DFT results

Within r2SCAN, Zr5CN4 in Cmcm, no. 63 is found to have a density of 7.09 g/cm³, an E_hull (compound itself excluded from the hull) of 25 meV per atom, an E_coh of 7.27 eV atom⁻¹ and a DOS at the Fermi level of 0.25 per eV per atom. Within r2SCAN, CsSc26C20 in Fm-3m, no. 225 is found to have a density of 3.61 g/cm³, an E_hull (compound itself excluded from the hull) of 177 meV per atom, an E_coh of 5.93 eV atom⁻¹ and a DOS at the Fermi level of 0.59 per eV per atom. MnClF in Pmmn, no. 59 was studied in r2SCAN+rVV10, where its density equals 3.26 g/cm³, its E_hull (compound itself excluded from the hull) equals 55 meV per atom and its E_coh equals 4.12 eV atom⁻¹. Within r2SCAN, SrBiSbO6 in P312 is found to have a density of 6.21 g/cm³, an E_hull (compound itself excluded from the hull) of 15 meV per atom and an E_coh of 4.41 eV atom⁻¹. Within r2SCAN+rVV10, defect chalcopyrite zinc selenogallate is found to have a density of 5.21 g/cm³, an E_hull (compound itself excluded from the hull) of -28 meV per atom and an E_coh of 3.41 eV atom⁻¹. Experiment gives it a density of 5.21 g/cm³ (defect chalcopyrite, structure assignment uncertain). Within r2SCAN, YTc2 in Fd-3m, no. 227 is found to have a density of 8.58 g/cm³, an E_hull (compound itself excluded from the hull) of 31 meV per atom, an E_coh of 5.69 eV atom⁻¹ and a DOS at the Fermi level of 1.13 per eV per atom. CsCuZn12Al2 in P-62m, no. 189 was studied in r2SCAN+rVV10, where its density equals 6.09 g/cm³, its E_hull (compound itself excluded from the hull) equals 49 meV per atom, its E_coh equals 2.06 eV atom⁻¹ and its DOS at the Fermi level equals 0.21 per eV per atom. Within r2SCAN+rVV10, Sr2IrSi in Amm2, no. 38 is found to have a density of 6.02 g/cm³, an E_hull (compound itself excluded from the hull) of 62 meV per atom, an E_coh of 4.61 eV atom⁻¹ and a DOS at the Fermi level of 0.44 per eV per atom.